revTPSS run on monoclinic Ni3RuGe2Si2 in Pm, biaxial ε∥ = -3%, (001) plane finished: density of states N(E) averaged over approximately EF ± 0.2 eV = 0.224 states/eV per atom, energy relative to the unstrained structure = 23.08 meV atom⁻¹, direction-averaged in-plane stress σip (positive for tension) = -9.786 GPa
LDA run on PdPt2NiSi4 in Pm, on the lattice of CoPt2NiSi4 finished: density of states N(E) averaged over approximately EF ± 0.2 eV = 0.280 states/eV per atom
PBE run on monoclinic Sn2Cu3Ag3 in Pm, +1.5% axial strain in the [010] direction finished: density of states N(E) averaged over approximately EF ± 0.2 eV = 0.247 states/eV per atom
SCAN run on monoclinic Mo2WTa in P2/m finished: density of states N(E) averaged over approximately EF ± 0.2 eV = 0.383 states/eV per atom, mean Fermi velocity ⟨vF⟩ = 7.788 10⁵ m/s
PBEsol run on hexagonal VHf7 in P-6m2 (remark: doubtful) finished: density of states N(E) averaged over approximately EF ± 0.2 eV = 1.209 states/eV per atom
PBEsol run on orthorhombic Ta3HfSi4 in Pmmm, at p = 10 GPa finished: density of states N(E) averaged over approximately EF ± 0.2 eV = 0.396 states/eV per atom
PBE run on hexagonal TiC (titanium(IV) carbide) in P63mc (remark: doubtful) finished: density of states N(E) averaged over approximately EF ± 0.2 eV = 0.126 states/eV per atom
r2SCAN+D3(BJ)-ATM run on B2 LaMg in Pm-3m, biaxial ε∥ = -3%, (001) plane finished: density of states N(E) averaged over approximately EF ± 0.2 eV = 0.981 states/eV per atom, mean Fermi velocity ⟨vF⟩ = 3.821 10⁵ m/s, energy relative to the unstrained structure = 7.766 meV atom⁻¹, direction-averaged in-plane stress σip (positive for tension) = -1.312 GPa
r2SCAN run on cubic CuHf2 in Fd-3m finished: density of states N(E) averaged over approximately EF ± 0.2 eV = 0.821 states/eV per atom
PBEsol run on cubic TaAs (tantalum monoarsenide) in Fm-3m finished: density of states N(E) averaged over approximately EF ± 0.2 eV = 0.786 states/eV per atom, mean Fermi velocity ⟨vF⟩ = 6.031 10⁵ m/s, structural energy difference relative to the I41md form = 586.2 meV atom⁻¹
WC run on orthorhombic WTiGe2 in Pmm2 finished: density of states N(E) averaged over approximately EF ± 0.2 eV = 0.409 states/eV per atom, mean Fermi velocity ⟨vF⟩ = 5.795 10⁵ m/s
LDA run on orthorhombic Ta3ZrSi4 in Pmm2, at p = 12 GPa finished: density of states N(E) averaged over approximately EF ± 0.2 eV = 0.416 states/eV per atom
r2SCAN run on monoclinic ordered Ta0.2Nb0.8C in C2/m, cell parameters taken from TaNb4N5 finished: density of states N(E) averaged over approximately EF ± 0.2 eV = 0.325 states/eV per atom
LDA run on A15 V3Ge, biaxial ε∥ = -3%, (001) plane finished: density of states N(E) averaged over approximately EF ± 0.2 eV = 1.072 states/eV per atom, direction-averaged in-plane stress σip (positive for tension) = -10.57 GPa
rSCAN run on InAuO in Cmme, at 9 GPa finished: density of states N(E) averaged over approximately EF ± 0.2 eV = 0.113 states/eV per atom
PBEsol run on tetragonal InLaN2 in P4/mmm, at p = 6 GPa finished: density of states N(E) averaged over approximately EF ± 0.2 eV = 0.312 states/eV per atom, mean Fermi velocity ⟨vF⟩ = 3.153 10⁵ m/s
PBE run on TaNbC2 in P4/mmm finished: density of states N(E) averaged over approximately EF ± 0.2 eV = 0.340 states/eV per atom, mean Fermi velocity ⟨vF⟩ = 8.570 10⁵ m/s, G_Hill = 214.4 GPa, isotropic Young's modulus in the Voigt–Reuss–Hill (VRH) scheme = 523.7 GPa, single-crystal elastic constant C11 = 588.0 GPa, single-crystal elastic constant C12 = 220.4 GPa
revPBE run on SrZr3O6 in R32, on the lattice of SrTi3O6 finished: density of states N(E) averaged over approximately EF ± 0.2 eV = 0.616 states/eV per atom
GFN1-xTB (tight binding) run on orthorhombic WZrS2 in Pmm2, -2% axial strain in the [010] direction (remark: doubtful: it relaxed to a cell whose proportions differ from the given one's by over 8%) finished: density of states N(E) averaged over approximately EF ± 0.2 eV = 0.824 states/eV per atom, mean Fermi velocity ⟨vF⟩ = 2.061 10⁵ m/s, energy relative to the unstrained structure = 2.748 meV atom⁻¹, axial stress under uniaxial loading (tensile positive) = -2.115 GPa
LDA (VWN) run on AuPdIn in P63/mmc, on the lattice of AuCuIn finished: density of states N(E) averaged over approximately EF ± 0.2 eV = 0.315 states/eV per atom
PBEsol run on hexagonal AuMg3 in P63/mmc, biaxial ε∥ = -1.6%, (0001) plane finished: density of states N(E) averaged over approximately EF ± 0.2 eV = 0.289 states/eV per atom, energy relative to the unstrained structure = 5.243 meV atom⁻¹, direction-averaged in-plane stress σip (positive for tension) = -2.669 GPa
r2SCAN run on rhombohedral B2NAs in R3m, cell parameters taken from B2NP finished: density of states N(E) averaged over approximately EF ± 0.2 eV = 0.062 states/eV per atom
PBE run on TiSeTe, nanosheet finished: density of states N(E) averaged over approximately EF ± 0.2 eV = 0.424 states/eV per atom
optB86b-vdW run on hexagonal TiLa4CAs4 in P-6m2, at p = 6 GPa (remark: doubtful) finished: density of states N(E) averaged over approximately EF ± 0.2 eV = 0.329 states/eV per atom